DFT results

Crystal; Case; Functional; Remark; ⁶⁷Zn quadrupole coupling constant (C_Q) [MHz]; ηQ
a-InGaZnO4 (low density, 5.24 g/cc); "Zn atom (bonded to 4 O; 2.52 Å from the defect) at interstitial H (charge -1; as a hydroxyl; nearest metals Ga at 2.5 Å, Zn at 2.5 Å, In at 2.7 Å, Zn at 3.0 Å and In at 3.1 Å)"; r²SCAN; "such values missed their lab check; a learned potential made the glass; it may ionize in a larger cell; metals trap two of the electrons, and in HSE06 such forms are almost never as stable as charge +1; includes a lasting rearrangement of the glass"; 26.5; 0.74